{"formula": "CsCl-type TiFe", "case": "V_Fe⁰, 32 atoms per supercell", "xc": "PBEsol", "DOS within ~0.4 eV of EF [states/eV per atom]": 0.462}
{"formula": "Bi4Sb2Te9", "case": "Ti_Sb in a sheet, 1 out of 4", "xc": "PBEsol", "total magnetization of the cell [Bohr magnetons]": 0.999, "largest atomic spin magnetic moment [Bohr magnetons]": 0.701}
{"formula": "cubic SrTiO3", "sg": "Pm-3m, #221", "case": "Bi_Ti, dopant: Bi, 12.5%", "xc": "PBE", "lattice constant a [Å]": 3.996, "average bond length at the dopant site (6 nearest neighbors) [Å]": 2.128, "relative variation of the volume per atom [%]": 4.517}
{"formula": "Sn2GeSe6", "sg": "C2/m, #12", "xc": "revTPSS", "remark": "doubtful: the gap is so narrow that the bands may be crossed or inverted", "calculated minimum direct band gap [eV]": 0.193}
{"formula": "BaCuP", "sg": "P63/mmc", "case": "Zn substituting for Cu, 25% Zn", "xc": "PBEsol", "DOS within ~0.4 eV of EF [states/eV per atom]": 0.343}
{"formula": "LiBiO3 (lithium bismuth oxide)", "sg": "R-3c, #167", "case": "(11-20) slab, 5.5 Å thick film", "xc": "PBE", "surface energy γ [J m-2]": 0.89}
{"formula": "SnGe7", "sg": "P-43m", "xc": "r2SCAN", "DOS within ~0.4 eV of EF [states/eV per atom]": 0.038}
{"formula": "Mo(001) slab", "case": "9.4 Å thick film", "xc": "PBEsol", "surface energy γ [J m-2]": 3.54, "experimental value": "Mo (Im-3m): mean surface energy 1.96 J/m² (solid at melting point)"}
{"formula": "Ge3SSeTe(010) slab", "sg": "Cm, #8", "case": "8.0 Å thick film", "xc": "LDA", "ionisation energy [eV]": 5.08}
{"formula": "ZrTiO4 (zirconium titanium oxide)", "sg": "P2/c, #13", "case": "(001) slab, 10.3 Å thick film", "xc": "PBE", "ionisation energy [eV]": 6.20}
{"formula": "WMoTe4 (tungsten molybdenum telluride)", "sg": "P21/m, #11", "case": "Sb_Te (site 1 of 4), dopant: Sb, 12.5%", "xc": "PBE+D3(BJ)", "DOS within ~0.4 eV of EF [states/eV per atom]": 0.339}
{"formula": "Na3As-type Li3P", "case": "Ge_P, +2% equibiaxial strain parallel to (0001), Ge doping level 12.5%", "xc": "optB88-vdW", "remark": "doubtful", "total magnetization of the cell [Bohr magnetons]": 0.004, "largest atomic spin magnetic moment [Bohr magnetons]": 0.002}
{"formula": "GaAl7As4Sb4", "sg": "Cm", "case": "Cd substituting for Al (site 3 of 7), 7.14% Cd", "xc": "r2SCAN", "lattice constant a [Å]": 28.72, "unit-cell parameter b [Å]": 4.138, "c-axis lattice parameter [Å]": 7.295, "average bond length at the dopant site (4 nearest neighbors) [Å]": 2.697, "relative variation of the volume per atom [%]": 0.793}
{"formula": "Pb", "case": "film, in (0001) orientation,, ~15 Å thick, outermost Pb replaced by Sn", "xc": "r2SCAN", "calculated E_gap [eV]": 0.00}
{"formula": "AlVC2 (aluminum vanadium carbide)", "sg": "P3m1, #156", "case": "with +2% equibiaxial strain parallel to (0001) in the ordered crystal's frame", "xc": "PBEsol", "lattice constant a [Å]": 3.465, "c-axis lattice parameter [Å]": 8.272}
{"formula": "hexagonal ZnSe", "case": "Cl_Se, 1 out of 18", "xc": "PBEsol", "ΔE_sub [eV]": 1.14}
{"formula": "GaAlPSb", "sg": "P3m1, #156", "xc": "PET-OMat-S (machine-learned potential)", "volume [A^3/atom]": 25.5}
{"formula": "Nb2CN(11-20) slab", "sg": "P3m1, #156", "case": "4.9 Å thick film", "xc": "PBEsol", "workfunction [eV]": 4.02}
{"formula": "AuZnGa", "sg": "P31m", "case": "In substituting for Au (next to 6 Ga and 3 Zn), 1 in 9", "xc": "rVV10", "remark": "doubtful: it includes the strain energy of another functional's geometry", "ΔE_sub [eV]": 1.12}
{"formula": "Mg2HfSiAs4", "sg": "I-4, #82", "case": "In_Si, 1 out of 4", "xc": "PBEsol", "lattice constant a [Å]": 5.909, "c-axis lattice parameter [Å]": 11.82, "average bond length at the dopant site (4 nearest neighbors) [Å]": 2.629, "relative variation of the volume per atom [%]": 1.737}
{"formula": "Mo2Co2Ni", "sg": "I4/mmm", "xc": "LDA", "net magnetic moment μ [μ_B/atom]": 0.47}
{"formula": "Cd2TeSe", "sg": "C222, #21", "case": "V_Te⁰, -3.6% biaxial strain in the (110) plane (cubic {100}), 32-atom supercell, referenced to the pure elements", "xc": "PBEsol", "E_f [eV]": 2.36}
{"formula": "GeSiO4(100) slab", "sg": "Cmmm, #65", "case": "6.1 Å thick film", "xc": "LDA", "CBM depth below vacuum [eV]": 5.47}
{"formula": "Nb2C (niobium carbide)", "sg": "P-3m1, #164", "case": "biaxially strained by -1% in the (0001) plane", "xc": "PBEsol", "DOS within ~0.4 eV of EF [states/eV per atom]": 0.490}
{"formula": "La3CuGeSe7", "sg": "P63, #173", "case": "As_Se (site 1 of 3), 1 out of 14", "xc": "PET-OMat-S (machine-learned potential)", "ΔE_sub [eV]": 1.88}
{"formula": "SnGeSb2Te5", "sg": "Cm", "case": "(010) surface, 9.3 Å film", "xc": "PBE", "calculated E_gap [eV]": 0.00}
{"formula": "Sc2InAl2N5 (scandium indium aluminum nitride)", "sg": "R3m, #160", "case": "Ge_In, 1 out of 4", "xc": "PET-OMAD-S (machine-learned potential)", "ΔE_sub [eV]": 0.08}
{"formula": "Ag", "sg": "Fm-3m", "case": "Pd substituting for Ag, 3.7% Pd", "xc": "optB88-vdW", "remark": "doubtful", "DOS within ~0.4 eV of EF [states/eV per atom]": 0.328}
{"formula": "Ge3Si3N8", "sg": "C2, #5", "case": "V_Si⁰ (site 1 of 2), 28-atom supercell, referenced to the pure elements", "xc": "rSCAN", "remark": "doubtful: it includes the strain energy of another functional's geometry", "E_f [eV]": 10.22}
{"formula": "intermetallic RhSn(001) slab", "sg": "P213, #198", "case": "7.7 Å thick film", "xc": "optB88-vdW", "workfunction [eV]": 4.67}
{"formula": "SnGeSi2O8", "sg": "C2", "case": "Sb substituting for Ge, 1 in 4", "xc": "PBEsol", "total magnetization of the cell [Bohr magnetons]": 1, "largest atomic spin magnetic moment [Bohr magnetons]": 0.192}
{"formula": "MgFe2O3", "case": "(001) film, about 13 Å thick, with Ni for the outermost Fe", "xc": "PBE+D2", "remark": "doubtful", "workfunction [eV]": 4.38}